| Crystal | Case | Functional | Result |
|---|---|---|---|
| one F atom on free-standing graphene with a single C vacancy whose 3 rim atoms are replaced by N | at the transition state for passing through | r2SCAN+rVV10 | harmonic wavenumber of the guest with the sheet held still (highest mode) 853 cm-1; harmonic wavenumber of the guest with the sheet held still (2nd highest mode) 354 cm-1; harmonic wavenumber of the guest with the sheet held still (3rd highest mode, negative if imaginary) -232 cm-1 |
| one C atom on free-standing graphene with one N_4V_2 centre (a divacancy whose 4 rim atoms are N) | at the landing position | r2SCAN+rVV10 | harmonic wavenumber of the guest with the sheet held still (highest mode) 925 cm-1; harmonic wavenumber of the guest with the sheet held still (2nd highest mode) 806 cm-1; harmonic wavenumber of the guest with the sheet held still (3rd highest mode) 374 cm-1 |